DFT results

1. Y₂TiAl₃ [R3̄m, #166]: DFT-r2SCAN G-modulus 63.2 GPa, Young's modulus of elasticity 151 GPa, Poisson coefficient 0.19, theoretical density 4.05 g cm⁻³, K 82.0 GPa, universal anisotropy 0.03
2. ordered Ba₀.₅Sr₀.₁₂₅Ca₀.₃₇₅ [Pmn2₁, #31]: DFT-r2SCAN G-modulus 7.3 GPa, Young's modulus of elasticity 18.1 GPa, Poisson coefficient 0.23, theoretical density 2.82 g cm⁻³, K 11.2 GPa, universal anisotropy 0.39